First-principles data

[transition-state theory on PBEsol with r2SCAN+rVV10's prefactor] isolated Ag adatom on Au(111) under 1.5% biaxial tensile strain (remark: not checked against measurements): hop frequency per pathway in the easiest direction at 25 °C = 2.9e+10 s⁻¹, hop frequency per pathway in the easiest direction at 100 °C = 6.5e+10 s⁻¹
[transition-state theory on r2SCAN+rVV10] one adsorbed Cl atom on an Ir(100) substrate (remark: this method missed its lab check on barriers): hop frequency per pathway in the easiest direction at 25 °C = 6.2e+09 s⁻¹, hop frequency per pathway in the easiest direction at 100 °C = 2.5e+10 s⁻¹, hop frequency per pathway in the easiest direction at 250 °C = 1.3e+11 s⁻¹, hop frequency per pathway in the easiest direction at 400 °C = 3.1e+11 s⁻¹
[transition-state theory on RPBE] single Co adatom on Al(111) with Bi in a quarter of its top layer (remark: not checked against measurements; the adatom is metastable, as it's lower once it enters or rearranges the surface; the adatom is partly embedded, or the surface buckles under it; the added element's arrangement is assumed; the prefactor is assumed, and may be tenfold off): hop frequency per pathway in the easiest direction at 25 °C = 15000 s⁻¹, hop frequency per pathway in the easiest direction at 100 °C = 1e+06 s⁻¹, hop frequency per pathway in the easiest direction at 250 °C = 1.3e+08 s⁻¹, hop frequency per pathway in the easiest direction at 400 °C = 2.1e+09 s⁻¹
[transition-state theory on r2SCAN+rVV10] a single Ni adatom on bare InP(110) (remark: this method missed its lab check on barriers; the adatom is metastable, as it's lower once it enters or rearranges the surface; it lies within the top layers, so is no ordinary adatom): hop frequency per pathway in the easiest direction at 25 °C = 1300 s⁻¹, hop frequency per pathway in the easiest direction at 100 °C = 110000 s⁻¹, hop frequency per pathway in the easiest direction at 250 °C = 1.6e+07 s⁻¹, hop frequency per pathway in the easiest direction at 400 °C = 2.6e+08 s⁻¹
[transition-state theory on r2SCAN+rVV10] one adsorbed Mo atom on an Nb(100) substrate (remark: this method missed its lab check on barriers): hop frequency per pathway in the easiest direction at 25 °C = 1.5e-08 s⁻¹, hop frequency per pathway in the easiest direction at 100 °C = 0.00019 s⁻¹, hop frequency per pathway in the easiest direction at 250 °C = 9.8 s⁻¹
[transition-state theory on r2SCAN+rVV10] a single Au adatom on monolayer 1T-HfS2 (remark: this method missed its lab check on barriers; may depend on the cell and k-mesh): hop frequency per pathway in the easiest direction at 25 °C = 9.3e+09 s⁻¹, hop frequency per pathway in the easiest direction at 100 °C = 3e+10 s⁻¹, hop frequency per pathway in the easiest direction at 250 °C = 1.2e+11 s⁻¹
[transition-state theory on rev-vdW-DF2 with r2SCAN+rVV10's prefactor] Zn/AlN(10-10) (single adatom, bare surface) (remark: the same calculation in r2SCAN+rVV10 missed its lab check on barriers): hop frequency per pathway in the easiest direction at 25 °C = 2.7e+07 s⁻¹, hop frequency per pathway in the easiest direction at 100 °C = 3.2e+08 s⁻¹, hop frequency per pathway in the easiest direction at 250 °C = 5.3e+09 s⁻¹, hop frequency per pathway in the easiest direction at 400 °C = 2.5e+10 s⁻¹
[transition-state theory on rev-vdW-DF2 with r2SCAN+rVV10's prefactor] single Re adatom on clean α-Al2O3(0001) (remark: the same calculation in r2SCAN+rVV10 missed its lab check on barriers): hop frequency per pathway in the easiest direction at 25 °C = 3.6e+08 s⁻¹, hop frequency per pathway in the easiest direction at 100 °C = 1.9e+09 s⁻¹, hop frequency per pathway in the easiest direction at 250 °C = 1.3e+10 s⁻¹, hop frequency per pathway in the easiest direction at 400 °C = 3.8e+10 s⁻¹
[transition-state theory on PBEsol] a single H adatom on monolayer 1T-PtSe2 (remark: the same calculation in r2SCAN+rVV10 missed its lab check on barriers; the prefactor is assumed, and may be tenfold off): hop frequency per pathway in the easiest direction at 25 °C = 690 s⁻¹, hop frequency per pathway in the easiest direction at 100 °C = 86000 s⁻¹, hop frequency per pathway in the easiest direction at 250 °C = 2.3e+07 s⁻¹, hop frequency per pathway in the easiest direction at 400 °C = 5.5e+08 s⁻¹
[transition-state theory on r2SCAN+rVV10] single sodium adatom on 4H-SiC(0001) bearing one H on each top Si atom (remark: this method missed its lab check on barriers; may depend on the cell and k-mesh; only a scale, as the barrier is under 3 kT): hop frequency per pathway in the easiest direction at 25 °C = 5.3e+11 s⁻¹, hop frequency per pathway in the easiest direction at 100 °C = 7.1e+11 s⁻¹, hop frequency per pathway in the easiest direction at 250 °C = 1e+12 s⁻¹, hop frequency per pathway in the easiest direction at 400 °C = 1.2e+12 s⁻¹
[transition-state theory on PBEsol] one adsorbed Pd atom on an Rh(111) substrate (remark: the same calculation in r2SCAN+rVV10 missed its lab check on barriers; only a scale, as the barrier is under 3 kT): hop frequency per pathway in the easiest direction at 250 °C = 9e+10 s⁻¹, hop frequency per pathway in the easiest direction at 400 °C = 1.7e+11 s⁻¹
[transition-state theory on r2SCAN+rVV10] a single Au adatom on Ru(0001) under 1.5% of biaxial tension (remark: not checked against measurements; the program warned about an electronic state): hop frequency per pathway in the easiest direction at 25 °C = 1.1e+10 s⁻¹, hop frequency per pathway in the easiest direction at 100 °C = 2.8e+10 s⁻¹
[transition-state theory on RPBE with PBEsol's prefactor] isolated Mn adatom on Pt(111) under 3% biaxial tensile strain (remark: not checked against measurements; only a scale, as the barrier is under 3 kT): hop frequency per pathway in the easiest direction at 400 °C = 2.6e+11 s⁻¹
[transition-state theory on PBEsol with r2SCAN+rVV10's prefactor] a single O adatom on Ag(100) (remark: the same calculation in r2SCAN+rVV10 missed its lab check on barriers): hop frequency per pathway in the easiest direction at 25 °C = 0.95 s⁻¹, hop frequency per pathway in the easiest direction at 100 °C = 330 s⁻¹, hop frequency per pathway in the easiest direction at 250 °C = 260000 s⁻¹, hop frequency per pathway in the easiest direction at 400 °C = 1.1e+07 s⁻¹
[transition-state theory on rev-vdW-DF2] a single Zn adatom on θ-TaN(0001), with a full layer of NH in the places of the next N (remark: the same calculation in r2SCAN+rVV10 missed its lab check on barriers; an idealized termination; the prefactor is assumed, and may be tenfold off; only a scale, as the barrier is under 3 kT): hop frequency per pathway in the easiest direction at 25 °C = 4.2e+12 s⁻¹, hop frequency per pathway in the easiest direction at 100 °C = 5.7e+12 s⁻¹, hop frequency per pathway in the easiest direction at 250 °C = 8.7e+12 s⁻¹, hop frequency per pathway in the easiest direction at 400 °C = 1.2e+13 s⁻¹
[transition-state theory on PBEsol with r2SCAN+rVV10's prefactor] Na/1T-ZrS2 monolayer (single adatom) (remark: the same calculation in r2SCAN+rVV10 missed its lab check on barriers): hop frequency per pathway in the easiest direction at 25 °C = 1.5e+10 s⁻¹, hop frequency per pathway in the easiest direction at 100 °C = 4.3e+10 s⁻¹, hop frequency per pathway in the easiest direction at 250 °C = 1.4e+11 s⁻¹